crystal & space group & case & functional & result \\
\hline
RuB2-type osmium diboride & - & - & r²SCAN & maximum distance from B to its first-shell neighbors 1.902 Å \\
B₂NP & Pmc2₁, orthorhombic & - & r²SCAN & maximum distance from B to its first-shell neighbors 1.684 Å \\
B₂GaInN₄ & Amm2, orthorhombic & - & r²SCAN & maximum distance from B to its first-shell neighbors 1.789 Å \\
As₂B₃Sb & Imm2, orthorhombic & ε_biax = -2.4% in the (010) plane & r²SCAN & maximum distance from B to its first-shell neighbors 2.258 Å; (010) out-of-plane strain 0.805 % \\
VCr3B2 & Fmm2 & +1.6% uniaxial strain along [001] & r²SCAN & maximum distance from B to its first-shell neighbors 2.216 Å; avg. transverse strain εT -0.381 % \\
B₃P₂Sb & Imm2, orthorhombic & under 2 GPa & r²SCAN & maximum distance from B to its first-shell neighbors 2.195 Å; relative volume variation -1.344 % \\
cadmium metaborate & Cccm, orthorhombic & ε_[100] = -1.6%, uniaxial & r²SCAN & maximum distance from B to its first-shell neighbors 1.494 Å; avg. transverse strain εT 0.282 % \\